Simulation summary

Formula & Symmetry & Method & Occupation n_5d per Ho atom & Band center ε_5d − E$_{F}$ of occupied Ho states [eV] & Occupation n_4d per Rh atom & Band center ε_4d − E$_{F}$ of occupied Rh states [eV] & Occupation n_3p per Si atom & Band center ε_3p − E$_{F}$ of occupied Si states [eV] \\
\hline
Ho1 Rh3 Si2 & P6/mmm & DFT-r2SCAN & 2.0 & -2.91 & 8.4 & -3.24 & 2.7 & -4.42 \\